First-principles data

According to PBEsol ΔSCF on r2SCAN+rVV10 geometries, a Mo atom (in Cl4Mo; bonded to 4 Cl, and to 2 W of the surface) of the adsorbed product of the step MoCl5 → MoCl4* + Cl* on pristine W(110) (0.88 nm⁻² coverage) (remark: its lab check passed, but had no case like this; its calibration, in a metal, may not carry over; the product may have lower forms; less sure for a transition metal in a compound) has a Mo 3d5/2 core-level binding energy (CLBE, Fermi-level reference, aligned to one measured peak) of 227.79 eV.
At the r2SCAN+rVV10 level, the band of the symmetric Mo-Cl stretch of Cl bonded to Mo (one mode per cell) at the reacting site before the step O-MoCl4* + H2O + H2O → O-MoCl3(OH)* + HCl + H2O (earlier: MoCl5 binds at O-H and loses Cl as HCl) on α-cristobalite SiO2(101) with 4.9 single silanols per nm² (1.6 nm² cell) (remark: not checked against measurements) shows an IIR per cell (E ⊥ surface) of 20 km/mol.
According to transition-state theory on ωB97M-V//r2SCAN+rVV10, the reaction O-H* + GaMe3 → O-GaMe2* + CH4 (GaMe3 = trimethylgallium) at a full inhibitor layer of (dimethylamino)trimethylsilane (bound by SiMe3(NMe2) + H* → SiC3H9* + C2H7N; 2.7 per nm²) on amorphous Al2O3 with 7.2 OH per nm² (1.11 nm² cell, gas at 10 Pa) (remark: not checked against measurements; one patch of a glass that a learned potential made; the slab has a lower form; with estimated vibrations) has an Arrhenius activation energy referenced to the adsorbed state at 250 °C of 0.92 eV, a base-10 logarithm of the unimolecular rate constant from the adsorbed state in s⁻¹ at 250 °C of 1.1, a log kb (base 10, backward reaction, s⁻¹) at 250 °C of -7.5, a kB T² d ln k_des/dT for the gaseous product at 250 °C of 0.09 eV, a log10 of the rate coefficient for desorption of the gaseous product in s⁻¹ at 250 °C of 11.6 and a log10 of the reactive sticking coefficient at 250 °C of -9.9.
According to scalar-relativistic r2SCAN, the H + Zr system (two neutral atoms in free space) (lowest state found, E_int/Vnn, with Vnn the nuclear repulsion energy) (remark: not checked against measurements) has a Coulomb screening function at an internuclear distance of 0.25 Å of 0.230, a Coulomb screening function at an internuclear distance of 0.3 Å of 0.191 and a Coulomb screening function at an internuclear distance of 0.35 Å of 0.161.
At the DD-r2SCAN level, Co on Ga's site in β-Ga2O3 (C2/m) (in its lowest form at each charge) (remark: not checked against measurements) shows a defect relaxation volume in charge state -1 at EF = E_VBM of 4.0 Å³ and a defect relaxation volume in charge state -1 at EF = E_CBM of -3.2 Å³.
According to harmonic transition-state theory on RPBE//rev-vdW-DF2, the reaction of Ni(tmeda)Cl2* with AlH2* to form Ni(tmeda)Cl* and AlH2Cl* on Al/Ni-terminated NiAl(110) (tmeda: tetramethylethylenediamine) (remark: the saddle is only one stage's, and another may be higher; DFT didn't follow the whole path) has a log₁₀(k1/s⁻¹), forward step, per site with θ = 1 for each adsorbed reactant, T = 200 °C of 10.5, a log₁₀(k1/s⁻¹), forward step, per site with θ = 1 for each adsorbed reactant, T = 300 °C of 10.8, a log₁₀(k1/s⁻¹), forward step, per site with θ = 1 for each adsorbed reactant, T = 400 °C of 11.0 and a log10 of the reverse rate constant in s⁻¹ at 300 °C, per site at unit coverages of 0.9.
At the r2SCAN+rVV10 level, an adatom of N on the S face on free-standing monolayer MoSSe (Janus 2H) (remark: the same atoms are lower as another defect; not checked against measurements) shows an E_f(q = 0), N2 gas reference of 3.60 eV.
At the r2SCAN on HSE06 geometries level, Au on Si's site in β-Si3N4 (P63/m) (charge -2, spin 1/2, about C1 symmetry, nucleus: Au with 4 N at 2.04 to 2.16 Å, part of the defect and with the most spin) (remark: transition-metal guests' couplings missed their lab check; the orbital term is left out, and may be large) shows an isotropic HFCC of gold-197 of -31.4 MHz and a dipolar part T of the ¹⁹⁷Au hyperfine coupling (A∥ = a_iso + 2T) of 22.2 MHz.
According to rev-vdW-DF2 with HSE06 band edges, N on Te's site in trigonal Te (P3121) (with the pure elements as reservoirs) (remark: an unsure finite-size correction; not checked against measurements) has a formation energy with the Fermi level at midgap of 2.71 eV and a favored charge state for the Fermi level at the gap center of -1 e.
According to r²SCAN, a substitutional nitrogen impurity neighboring a substitutional gold impurity in c-Si (charge +1, Cs symmetry, local vibrational mode: the 2nd highest of 2) has a ν_harm(¹⁵N) − ν_harm(¹⁴N) for isotopic substitution of the defect N of -16.8 cm-1 and a ²⁸Si→³⁰Si isotope shift of the harmonic frequency for one Si atom 1.86 Å from the defect's N of -2.3 cm-1.
At the ωB97M-V//ωB97X-D3(BJ) level, gaseous TiOCl (name: chlorooxotitanium) shows a ΔE for cation relaxation from the neutral equilibrium structure of -0.65 eV and an anion relaxation energy (E_relaxed − E_neutral geometry) of -0.11 eV.
According to PBEsol ΔSCF on r2SCAN geometries, B on Ga's site next to O on N's site in wurtzite GaN (P63mc) (charge +1, atom: O with 3 Ga at 1.92 to 1.93 Å, part of the defect) (remark: such values missed their lab check) has a ΔEB(O 1s) relative to O_N (q = +1) of -0.82 eV.
At the RPBE on rescaled PBEsol geometries level, H atom adsorption on the (0001) surface of Ru (P63/mmc) (H coordinated to 2 edge Ru at the A step (close-packed, square microfacet) of the unreconstructed stepped (01-19) surface, 10.5 Å mean terrace width, A/B steps alternating, 1 H every 8.1 Å along the step) (remark: not checked against measurements) shows a relative energy ΔE with respect to the most favorable terrace site of -0.01 eV.
At the r2SCAN-D4//ωB97X-D3(BJ) level, the gas-phase ion-pair formation e⁻ + TeS → Te⁺ + S⁻ + e⁻ (remark: not checked against measurements) shows a 0 K thermochemical threshold energy of 10.42 eV.
According to ωB97M-V//PBE0-D3(BJ), gaseous ZrF (remark: a ground state's spin is unsure) has an energy of the quartet relative to the doublet of 15.0 kJ/mol.
At the ωB97X-D3(BJ) level, gaseous Cu(hfac)(vtms)⁺ (doublet, cation of: (hexafluoroacetylacetonato)(vinyltrimethylsilane)copper) shows a Hirshfeld charge on Cu of 0.72 e, a Hirshfeld charge on the hexafluoroacetylacetonato ligand of -0.15 e, a Hirshfeld charge on the vinyltrimethylsilane ligand of 0.43 e, a Hirshfeld spin density on Cu of 0.64, a Hirshfeld spin population on the hexafluoroacetylacetonato ligand of 0.26 and a Hirshfeld spin population on the vinyltrimethylsilane ligand of 0.10.